Simulation summary

crystal; symmetry; case; method; substitution energy E_sub [eV]
Y4GaAsS2; P2/m; P-for-S substitution (site 2 of 2), 1 in 8; DFT-HSE06; 0.92
PtNi2Cu5; Pbam; Co-for-Ni substitution, 1 in 8; DFT-r2SCAN; 0.24